Simulation summary

* Al/Gd co-doped Hf0.5Zr0.5O2 (3.12/3.12 cat.%, antipolar o-phase, Pbca) with 1.56% of its O sites vacant for charge balance, unstressed, disorder represented by a single Hf15Zr15AlGdO63 quasirandom cell: LDA (remark: not checked against measurements) shortest pseudocubic lattice parameter 4.973 Å, intermediate pseudocubic lattice constant 5.025 Å, length of the longest pseudocubic cell edge 5.187 Å